Simulation summary

Calculations on Ga on Si's site at the extrinsic stacking fault on (111) in Si (space group Fd-3m) (charge 0, with its carrier, as in a heavily doped crystal) with r2SCAN (VASP) yield a defect relaxation volume away from the fault, in the bulk-like region of 2.6 Å³.